1. triclinic thallium palladium fluoride TlPdF6 (space group P-1, No. 2): HSE06 with independent particles, at long wavelengths long-wavelength birefringence in the independent-particle approximation with HSE06 bands 0.088, static refractive index (HSE06, independent-particle approximation) 1.75
2. sphalerite-type CdTe: r2SCAN, on the structure from r2SCANh, of the electrons alone, at long wavelengths n (r²SCAN) 2.743, r2SCAN birefringence 0.000 [experiment: refractive index 2.74 (at 1550 nm)]